DFT results

Q: What does r²SCAN+rVV10 give for Rb₂NbS₃ (space group P1̄)?
A: The valence-band separation Ev1 − Ev2 is 1.58 eV.

Q: What does DFT (r2SCAN) give for RbTl(BF₄)₂ (space group R3̄m)?
A: The valence-band separation Ev1 − Ev2 is 0.89 eV.